Computed values

We ran hybrid DFT (HSE06) on a pair made of the hydrogen interstitial and sodium replacing copper (H_i–Na_Cu) in cuprite Cu2O (most stable configuration of each charge state) (remark: not checked against measurements) and found that its change in charged-state formation energy at EF = VBM, q = +1, hydrostatic ΔV/V = +1.5% is -125 meV, its ΔEf at -2% biaxial strain in the (001) plane, lowest-energy defect orientation, q = +1, EF = E_VBM is 57 meV, its ΔEf at +2% biaxial strain in the (001) plane, lowest-energy defect orientation, q = +1, EF = E_VBM is -19 meV, its formation enthalpy change of the defect in charge state +1 with uniaxial loading along [110] to -1% strain, preferred orientation, Fermi energy at the valence-band edge is 20 meV and its formation enthalpy change of the defect in charge state +1 with uniaxial loading along [110] to +1% strain, preferred orientation, Fermi energy at the valence-band edge is -22 meV.